First-principles data

At the hybrid DFT (HSE06) level, wurtzite CdSe [P6₃mc] shows a calculated VBM–CBM gap of 1.6 eV. Experiment gives it a band gap of 1.8 eV (hexagonal).
At the DFT (r2SCAN) level, Sc₄SbTe₃ [I4/mmm] shows a magnetic moment per atom of 0.0 μB/atom.
At the DFT (r2SCAN) level, the (310) surface of MgPd4H4 [I4/m] shows a specific surface energy of 1.1 J m⁻².
At the DFT (r2SCAN) level, tetragonal LiBO₂ shows a shear modulus of 121 GPa and an E-modulus of 294 GPa.
According to PBEsol+DMFT at 600 K with a fixed double counting, paramagnetic, Mn6Fe7 [R-3m] has an Eg (DMFT, paramagnetic) of 0.0 eV, a largest DMFT instantaneous local moment m_inst along the spin quantisation axis of 3.74 μ_B and a DMFT long-time local moment along one axis in the paramagnetic state, maximum over sites of 3.58 μ_B.
According to DFT (r2SCAN), NbCo₂Ni [R3̄m] has an atomic volume of 12 Å3/atom.
At the DFT (r2SCAN) level, LiBa₂Fe₂N₃ [C2/c] shows a ΔEf of -0.7 eV/atom.
According to r²SCAN+U, monoclinic Sr₂MnMoO₆ has a ΔEf of -2.7 eV/atom.